With DFT (PBEsol), we obtain for rhombohedral elemental antimony [R-3m] (biaxially strained by -2.25% in the (10-10) plane) a strain energy per atom of 6.706 meV atom⁻¹ and an average in-plane normal stress (+ tensile, − compressive) of -1.696 GPa. With MACE-MPA-0 (machine-learned potential), we obtain for Cr1 Li1 S2 [C2/m] (biaxially strained by +0.8% in the (001) plane) a strain energy per atom of 1.167 meV atom⁻¹ and an average in-plane normal stress (+ tensile, − compressive) of 1.457 GPa.